Computed values

Within HSE, trigonal GaAlN<sub>2</sub> (No. 156) is found to have an electron complexity factor (HSE06) of 1, a m<sub>e</sub>* (HSE06, lightest direction) of 0.26 m_0, a largest principal electron effective mass (HSE06) of 0.26 m_0, a HSE06 minimum direct CB1–CB2 splitting near the CBM of 2.7 eV, an assured electron complexity factor (HSE06) of 1 and an assured DOS mass m<sub>d</sub>* for electrons from HSE06 of 0.26 m_0.
orthorhombic InGa<sub>2</sub>N<sub>3</sub> (No. 36) was studied in HSE, where its electron complexity factor (HSE06) equals 0.9, its m<sub>e</sub>* (HSE06, lightest direction) equals 0.17 m_0, its largest principal electron effective mass (HSE06) equals 0.18 m_0, its HSE06 minimum direct CB1–CB2 splitting near the CBM equals 2.64 eV, its assured electron complexity factor (HSE06) equals 0.9 and its assured DOS mass m<sub>d</sub>* for electrons from HSE06 equals 0.17 m_0.